Computed values

r2SCAN on HSE06 geometries run on α-quartz SiO2, C_Si defect, charge -1, spin 1/2, about C1 symmetry, nucleus: O with 2 Si at 1.60 to 1.61 Å, 3.78 Å from the atom with the most spin (remark: this charge is never the stable one; in a test radical the isotropic part was over 25% off the all-electron value) finished: isotropic ¹⁷O hyperfine constant A_iso = -9.16 MHz, A_dip(¹⁷O) (A∥ = A_iso + 2A_dip) = -0.65 MHz
collision-limit rate theory on PBE0-D3(BJ)//ωB97X-D3(BJ) run on the gas-phase protolysis RhCl3 + CH3OH → Rh(CH3O)Cl2 + HCl (remark: the same calculation in ωB97M-V missed its lab check on rates; no saddle was found, and the real rate may be far lower; a ground state's spin is unsure) finished: log10 of an upper limit on the rate constant (cm³ molecule⁻¹ s⁻¹) at 100 °C in the high-pressure limit = -12.1, log10 of an upper limit on the rate constant (cm³ molecule⁻¹ s⁻¹) at 200 °C in the high-pressure limit = -11.7, log10 of an upper limit on the rate constant (cm³ molecule⁻¹ s⁻¹) at 300 °C in the high-pressure limit = -11.4, log10 of an upper limit on the rate constant (cm³ molecule⁻¹ s⁻¹) at 400 °C in the high-pressure limit = -11.2
RPBE on rescaled rev-vdW-DF2 geometries run on W in place of one Si atom 4.4 Å below the Si-terminated C54-TiSi2(111) surface, axes a < b < c (remark: the same calculation in rev-vdW-DF2 missed its lab check on pure metals; the clean surface is partly reconstructed) finished: substitutional formation energy E_form (W supplied by solid tungsten, Si removed to solid silicon) = 1.89 eV
dielectric-dependent range-separated hybrid r2SCAN run on Hf-substitutional Mn in freestanding ML 1T-HfS2 (remark: one charge is never the lowest in HSE06 (negative U); such values missed their lab check) finished: charge-state transition level (+/2+) referenced to the VBM = 0.65 eV, charge-state transition level (+/2+) under the CBM = 2.41 eV, CTL (+2/+1) w.r.t. vacuum = -6.85 eV